formula, symmetry, theory, Voigt–Reuss–Hill shear modulus [GPa], VRH Young's modulus [GPa], stiffness matrix element C11 [GPa], stiffness matrix element C12 [GPa], stiffness matrix element C13 [GPa], stiffness matrix element C33 [GPa]
Ta₈Pt, I4/mmm, PET-MAD-S 1.6 (machine-learned potential), 53.63, 144.2, 207.3, 135.9, 122.5, 210.5